- otherwise hydrogen-covered silicon (001)-(2×1) surface with SB steps in the nonrebonded configuration, reaction GaCl3(g) → GaCl2* + Cl* (dissociative adsorption) at two neighbouring atoms of a step's edge (bare Si and bare Si), cell cross-section 4.73 nm² parallel to the surface: r2SCAN+rVV10 (remark: not checked against measurements) reaction energy (from the separated reactants to the product) -2.87 eV
- aqueous conversion of [In(C6H4N3)(H2O)6]²⁺ (pentagonal bipyramidal, singlet, ligand bound by 1 ring N) to [In(C6H5N3)(OH)(H2O)4]²⁺ (octahedral, singlet, ligand bound by 1 ring N, protonated at ring N), balanced by liquid water; ligand, in any protonation state: benzotriazole: PBE0-D3(BJ)/SMD//B3LYP-D4 with no outer waters (remark: not checked against measurements) standard Gibbs energy change at 25 °C -27.0 kJ/mol
- N(CH3)3 adsorbate on the Al/Sc-terminated Al3Sc(111) facet: detailed balance with unit sticking on optB88-vdW//rev-vdW-DF2 (remark: the same calculation in rev-vdW-DF2 missed its lab check on binding energies) log10 of the desorption rate constant in s⁻¹ (200 °C) 5.9, log10 of the desorption rate constant in s⁻¹ (300 °C) 7.7, log10 of the desorption rate constant in s⁻¹ (400 °C) 8.9
- benzene adsorbed on amorphous SiO2 with 2.1 OSiMe3 and 2.1 OH per nm², undissociated, 0.69 molecules/nm²: r2SCAN+rVV10 (remark: one small patch, and a learned potential made the glass; the surface is metastable, as it has a lower form) net Bader charge on the adsorbate 0.02 e, vacuum level shift on adsorption -0.24 eV
- the gas-phase dissociative ionization e⁻ + W(OH)2 → W(OH)⁺ + OH + 2 e⁻: PBE0-D3(BJ)//ωB97X-D3(BJ) (remark: not checked against measurements; a ground state's spin is unsure) thermochemical threshold energy at 0 K 12.45 eV
- unimolecular decomposition RuI3⁻ → I + RuI2⁻ in vacuum: ωB97M-V//ωB97X-D3(BJ) (remark: not checked against measurements; unsure, as CCSD(T) disagrees) dissociation energy at 0 K 2.18 eV
- H at a subsurface interstitial site of Sc-terminated ScSi(010), axes c < a < b, 1.7 H atoms/nm², most stable site up to 2.15 Å deep: RPBE on rescaled rev-vdW-DF2 geometries (remark: the same calculation in rev-vdW-DF2 missed its lab check on pure metals) absorption energy (H taken from gaseous ½ H2, negative if exothermic) 0.62 eV, energy relative to H on the surface 0.85 eV
- zinc-blende BP in F-43m, Si on B's site: DD-RSH-CAM (remark: this charge state isn't settled) distance from the Si atom to its nearest neighbour, P (charge +1) 2.15 Å, displacement of the Si atom from the lattice site (charge +1) 0.02 Å, distance from the Si atom to its nearest neighbour, P (charge 0) 2.14 Å, displacement of the Si atom from the lattice site (charge 0) 0.00 Å
- m-hafnia, substitutional S on the O site, 3-coordinate O site, mean O–Hf bond length 2.08 Å, spin-only moments 0 μB (charge +8) and 1 μB (charge +7): DFT (r2SCAN) (remark: it has rearranged away from the named sites; the same atoms are lower as another defect; one charge is never the lowest (negative U); an unsure charge correction; the carrier changes its orbital on the way; one vibration describes it poorly; from an extrapolated curve; such barriers missed their lab check, and real ones can be far lower) Marcus capture barrier (electron capture at charge +8) 0.12 eV
- gaseous GeMeBr2⁻, singlet, anion of: dibromo(methyl)germanium: ωB97X-D3(BJ) zero-point energy 1.023 eV, lowest harmonic wavenumber 77 cm-1, highest harmonic wavenumber 3151 cm-1
- clean m-ZrO2(-111), recoil ejection of O from the surface, T = 0 K, cell area A = 1.33 nm², outward recoil ⊥ surface, O bound to 3 substrate Zr atoms, height −0.45 Å relative to the topmost atom: DFT (r2SCAN) (remark: not checked against measurements) frozen-atom removal energy (to take neutral O far away with every atom frozen) 9.39 eV
- Mo(110) with half a monolayer of O adsorbed at three-fold hollows in a (2×1) pattern, F atom (bonded to W, and to Mo of the surface; one of 2 alike) of intact adsorbed WF6, adsorbate coverage of 0.89 per nm²: RPBE ΔSCF on r2SCAN+rVV10 geometries (remark: its lab check passed, but had no case like this) core-level F 1s binding energy (from the Fermi level, calibrated to one measured line) 684.31 eV
- wurtzite cadmium selenide, interstitial Si atom: DD-RSH-CAM (remark: the guest may have taken a host atom's site) distance from the Si atom to its nearest neighbour, Se (charge +4) 2.27 Å
- bare Ru(0001), inhibitor layer of (dimethylamino)dimethyl(3,3,3-trifluoropropyl)silane (bound by SiMe2(C2H4CF3)(NMe2) → SiC7H15NF3* + ½ H2), 1.57 nm² cell, 0.6 molecules per nm²: r2SCAN+rVV10 work function 4.32 eV
- monoclinic (P21/c) ZrO2:Si, 6.25% cation substitution, dopants in successive adjacent cation planes perpendicular to the polar phase's c direction, Zr30Si2O64 periodic cell, no epitaxial constraint, relaxed lattice: DFT (LDA) (remark: not checked against measurements; the monoclinic phase is strongly distorted) shortest edge of the pseudocubic cell 5.068 Å, middle edge of the pseudocubic cell 5.130 Å, longest edge of the pseudocubic cell 5.300 Å
- amorphous In-Zn oxide (In:Zn = 1:1), O atom (bonded to 1 In and 3 Zn; 2.58 Å from the defect) at an O vacancy holding two H (charge 0; as two H on metals; the missing O was bonded to 4 In; nearest metals In at 2.1 Å, In at 2.2 Å, In at 2.2 Å, In at 2.3 Å and Zn at 3.5 Å): DFT (r2SCAN) (remark: not checked against measurements; a learned potential made the glass; with the core hole its sign may differ) initial-state O 1s binding-energy shift (relative to its element's mean in the defect-free film) -0.10 eV, initial-state O 1s binding-energy shift (relative to the same atom without the defect) -0.18 eV